DFT results

At the LDA level, ScHfPtPd in F-43m shows a density of states within about 0.2 eV of the Fermi energy of 0.834 states/eV per atom and a Fermi velocity averaged over the Fermi surface of 4.786 10⁵ m/s.